Calculated properties

| compound | functional | shortest bond from adsorbate Mo to surface Si [Å] | shortest bond from adsorbate Mo to surface Mo [Å] | shortest bond from adsorbate H to surface Mo [Å] | Mo-H bond length within the adsorbate [Å] |
|---|---|---|---|---|---|
| MoH adsorbed on Mo/Si-terminated tetragonal MoSi2(110) | rev-vdW-DF2 | 2.31 | 2.55 | 1.87 | 1.96 |